According to r²SCAN, hexagonal close-packed nickel has a percent change of axes for 1 percent of volume (a) of 0.31 and a percent change of axes for 1 percent of volume (c) of 0.38. According to r2SCAN+rVV10, 1T-NbS2 (P-3m1) has a percent change of axes for 1 percent of volume (a) of 0.14 and a percent change of axes for 1 percent of volume (c) of 0.72. According to r²SCAN, hexagonal Fe6TiGe6 (P6/mmm) has a percent change of axes for 1 percent of volume (a) of 0.34 and a percent change of axes for 1 percent of volume (c) of 0.31. At the r2SCAN+rVV10 level, WMoS4 (Cmm2) shows a percent change of axes for 1 percent of volume (a) of 0.07, a percent change of axes for 1 percent of volume (b) of 0.83 and a percent change of axes for 1 percent of volume (c) of 0.11. At the r²SCAN level, alpha-TeO2 (P41212) shows a percent change of axes for 1 percent of volume (a) of 0.34 and a percent change of axes for 1 percent of volume (c) of 0.31. At the r²SCAN level, tetragonal CoRh2Sb shows a percent change of axes for 1 percent of volume (a) of 0.37 and a percent change of axes for 1 percent of volume (c) of 0.25. At the r²SCAN level, SrTiN2 (P4/nmm) shows a percent change of axes for 1 percent of volume (a) of 0.26 and a percent change of axes for 1 percent of volume (c) of 0.47. According to r2SCAN+rVV10, monoclinic gallium monotelluride (C2/m) has a percent change of axes for 1 percent of volume (a) of 0.61, a percent change of axes for 1 percent of volume (b) of 0.11 and a percent change of axes for 1 percent of volume (c) of 0.45.